First-principles data

compound  space group  method  hole effective mass m_h* in the (001) plane [m0]  hole effective mass along the c axis [m0]
MgGa2GeN4  I-42m  r2SCAN  1.1  1.0